Simulation summary

At the r2SCAN level, Hf3TaTi2N6 (C2/m) shows a density of 11.51 g/cc, a mean nearest-neighbour (NN) spacing of 2.188 angstrom, a lattice constant a of 9.872 angstrom, a b-axis length of 4.423 angstrom, a cell length c of 6.245 angstrom and a conventional unit-cell parameter β of 108.4 deg.

According to PBE, Ta2N2PCl (Pc) (+2% biaxial strain in the (010) plane) has a DOS near EF (about ±0.4 eV) of 0.276 states/eV per atom, an energy difference ΔE with respect to the unstrained lattice of 9.206 meV/atom and a mean in-plane stress σ∥ (positive = tensile) of 5.035 GPa.

According to LAK, cubic PbSrHfTiO₆ (No. 216) (in the unit cell of PbSrHfZrO₆) has a calculated energy gap of 3.0 eV.

At the r2SCAN level, orthorhombic KBiHf₂O₆ (No. 38) (starting from the monoclinic Cm structure) (remark: doubtful: it includes the strain energy of another functional's geometry) shows an energy relative to the Amm2 phase of 0.02 meV/atom.